r2SCAN with HSE06 band edges gives a Sn dopant on a Ga site in GaP (gallium monophosphide) (in the growth that favours it most, with chemical potentials relative to the elements of 0 eV for Sn and -0.94 eV for Ga) (remark: not checked against measurements) a charge-state +1 formation energy (EF at the VB maximum) of -0.65 eV, a charge-state -1 formation energy (EF at the VB maximum) of 3.71 eV and a formation energy (EF = Eg/2) of 0.48 eV.
r2SCAN gives Mg at the coincidence interface of Cu(111) with N-terminated TiN(111) (most stable site, one solute atom per 0.66 nm², matched at 4:3 surface cells, rotated by 30°, TiN strained by -2.4% and -2.4%) (remark: an idealized interface, with no sites tried inside the TiN; the two sides sheared, so it depends on the coverage) a d_min(Mg-N) at the Mg solute of 2.08 Å, a d_min(Mg-Cu) at the Mg solute of 2.50 Å, a d_min(Mg-Ti) at the Mg solute of 2.87 Å, a Bader charge on the Mg solute atom of 1.66 e and a Voronoi volume of the Mg solute of 11.2 Å^3.
CCSD(T)//ωB97X-D3(BJ) predicts that gaseous Bi(SiH3)2 (name: bis(silyl)bismuth) (remark: not checked against measurements) has an ionization energy without geometry relaxation of 7.68 eV, an IP_ad of 7.44 eV, a VEA of 1.79 eV, an electron affinity (adiabatic) of 1.93 eV and a VDE (anion) of 2.08 eV.
HSE06 gives a N interstitial in GaN (gallium mononitride) (charge +2, spin 1/2, about C1 symmetry, nucleus: Ga with 4 N at 1.88 to 2.05 Å, 2.7 Å from the atom with the most spin) (remark: the isotropic part lacks core polarization) an A_iso(⁶⁹Ga) of 62.4 MHz and an axial hyperfine coupling constant b of ⁶⁹Ga (with A∥ = a + 2b) of 20.0 MHz.
RPBE//rev-vdW-DF2 gives CO adsorbed on the Rh(111) surface (remark: the same calculation in rev-vdW-DF2 missed its lab check) an Ead (negative = bound) of -1.58 eV and an E_form (ref. CH₄(g), H₂O(g), H₂(g)) of 1.13 eV.
optB88-vdW//r2SCAN+rVV10 predicts that the reaction O-H* + MoOCl4 → O-MoCl4(OH)* on 4H-SiC(0001) surface with one OH group bonded to each topmost Si (0.98 nm² cell) (remark: not checked against measurements; on the hexagonally stacked one of this polytype's two terraces) has a reaction energy with the products still adsorbed, referenced to the separated reactants of 0.55 eV.
transition-state theory on r2SCAN+rVV10 predicts that the reaction MoCl5 → MoCl4* + Cl* at a full inhibitor layer of butylphosphonic acid (bound by BuPO3H2 → PC4H10O3* + ½ H2; 5.4 per nm²) on bare W(110) (1.48 nm² cell, gas at 10 Pa) (remark: not checked against measurements; a product has no bond to the surface, and might desorb; an unconfirmed saddle; each molecule is taken to wait as the bound ion; other bonds change too; with estimated vibrations) has a log kb (base 10, backward reaction, s⁻¹) at 400 °C of 7.7.
rev-vdW-DF2 predicts that atomic H on the Ru(10-10) surface (1.4 H atoms/nm², most stable site) has a vibrational wavenumber of H in the frozen host (lowest of its three modes) of 405 cm⁻¹, a wavenumber ν̃ of the second highest of three localised hydrogen vibrations in a static lattice of 835 cm⁻¹ and a highest of the three vibrational frequencies of H (host atoms fixed) of 1193 cm⁻¹.
LAK on r2SCAN geometries predicts that a Ga atom (bonded to 4 O; 3.80 Å from the defect) at an O vacancy (charge 0; the missing O was bonded to 1 In and 1 Ga; nearest metals Ga at 1.6 Å, In at 1.7 Å, Ga at 2.8 Å, Zn at 3.0 Å and Ga at 3.7 Å) in non-crystalline In–Ga–Zn oxide with [In]:[Ga]:[Zn] = 1:4:1 (remark: such values missed their lab check; a learned potential made the glass) has a NQCC C_Q for Ga-71 of 15.2 MHz.
RPBE + transition-state theory with a kT/h prefactor predicts that a Si dangling bond (backed by three O) near the interface of SiO2 on Si(001) (model 3) (3.6 Å into the amorphous SiO2 from interface 2, total charge 0, reaction: Si-H + H′2 → Si-H′ + HH′) (remark: one path at one site in one model; the same calculation in HSE06 missed its lab check) has a log10 of the ZPE-corrected forward rate constant in s⁻¹ at 125 °C of -14.6, a log10 of the ZPE-corrected forward rate constant in s⁻¹ at 400 °C of -3.1, a log10 k_−1 (k_−1 in s⁻¹, reverse step, ZPE-corrected) at 125 °C of -22.0 and a log10 k_−1 (k_−1 in s⁻¹, reverse step, ZPE-corrected) at 400 °C of -7.5.
transition-state theory on r2SCAN+rVV10 predicts that the reaction OH* + ethanedithiol → C2H5S2* + H2O (ethanedithiol = 1,2-ethanedithiol) on amorphous HfO₂ surface bearing 6.7 OH groups per nm² (1.19 nm² cell, gas at 10 Pa) (remark: not checked against measurements; one patch of a glass that a learned potential made; the product isn't quite the equation's) has an Arrhenius activation energy for desorption of the gaseous product at 250 °C of 0.47 eV, a log10(A_des / s⁻¹) for the gaseous product at 250 °C of 16.6 and a log10[k_des(product) (s⁻¹)] at 250 °C of 12.1.
HSEsol predicts that Ga on Zn's site next to Li on Zn's site in InGaZnO4 in P2/m (with its cations ordered, in its lowest form at each charge) (remark: not checked against measurements) has a (+/0) donor level above the valence band of 0.14 eV, a linear pressure coefficient of ε(+1/0) − E_VBM of -23 meV/GPa and a d(EC − ET)/dp, +1/0 level of 46 meV/GPa.
HSE06 predicts that V_N near the Al₂O₃/GaN(0001) interface (6.2 Å into the GaN from interface 2, the N face, (000-1), of GaN against Al2O3, total charge +2, reaction: H in the N vacancy → the vacancy + H on a nearby anion) (remark: one path at one site in one model; the products have a lower arrangement; not checked against measurements) has a barrier height for the reverse reaction of 0.99 eV and an energy difference between final and initial states, E_f − Ei of 1.30 eV.
rev-vdW-DF2//r2SCAN+rVV10 predicts that the ligand transfer F* + TiCl4 → Cl* + TiFCl3, which hands Cl to a top Zn atom (originally bonded to 4 F and 1 O) on fluorinated wurtzite ZnO(10-10), with 11.9 F per nm² (1.34 nm² cell) (remark: not checked against measurements; a ligand has nearly transferred in the adsorbed state; the surface is metastable, as it has a lower form) has a reactant adsorption energy before reaction (negative means binding) of -0.84 eV.
r2SCAN+rVV10//rev-vdW-DF2 predicts that gaseous OsC8F6HN2O3 in the saturated vapor over solid Os2(C5HF6N2)2(CO)6 (C5HF6N2 has SMILES FC(F)(F)c1cc(C(F)(F)F)[n-]n1) (molecular crystal, space group P-421m, 2 formula units per primitive cell) (remark: the same calculation in rev-vdW-DF2 missed its lab check on differences between like compounds; melting and decomposition are ignored) has a mole fraction x at the 1 Torr vapor-pressure temperature of 2.9e-18.
HSE06 predicts that an O vacancy that has trapped two H in amorphous Ga–Zn oxide of composition Ga:Zn = 1:1 (mean over sites) (remark: a learned potential made the glass; not checked against measurements; the RPA puts such levels lower in energy) has a (2+/0) transition level below the conduction band of 0.03 eV and a (+2/0) charge transition level below the conduction band minimum, after any downhill hop in each charge state of 0.15 eV.